At the r2SCAN meta-GGA level, a Ga atom (bonded to 4 O; 1.80 Å from the defect) at an O vacancy (charge 0; the missing O was bonded to 2 Ga and 1 Zn; nearest metals Ga at 1.7 Å, Ga at 1.8 Å, Zn at 1.9 Å, Zn at 2.9 Å and Zn at 3.6 Å) in amorphous InGaZnO₄ with a low mass density of 5.24 g cm⁻³ (remark: not checked against measurements; a learned potential made the glass; with the core hole its sign may differ) shows an initial-state chemical shift of the Ga 1s binding energy from its mean in the defect-free film of 0.45 eV and a Ga 1s binding energy shift without final-state effects, relative to the same atom in the absence of the defect of 0.43 eV.